tetragonal Sr2ZrTiO6 (I4/m, no. 87) by DFT-r2SCAN => formation energy from the elements -3.51 eV/atom